Q: What does DFT (PBEsol) give for CaZn2As2 [P-3m1] (at 6 GPa)?
A: The lattice parameter a is 4.031 angstrom, the unit-cell parameter c is 6.691 angstrom, the ρ is 5.655 g cm⁻³, the mean distance to the closest neighbouring atom is 2.539 angstrom, the shortest Ca nearest-neighbour distance is 2.876 angstrom and the largest Ca–ligand distance in the first coordination shell is 2.876 angstrom.
As measured, CaZn2As2 (CaAl2Si2 type, P-3m1) at ambient pressure has a = 4.162, c = 7.01 Å (X-ray diffraction) and a density of 5.06 g/cm³ (X-ray density, X-ray diffraction).

Q: What does DFT (PBEsol) give for rock-salt LiCl [Fm3̄m]?
A: The lattice parameter a is 5.061 angstrom, the ρ is 2.172 g cm⁻³, the mean distance to the closest neighbouring atom is 2.530 angstrom and the average bond length from Cl to its 6 closest atoms is 2.530 angstrom.
Measurements on LiCl (Fm-3m) find a = 5.13 Å (cF8) and a density of 2.1 g/cm³ (298 K).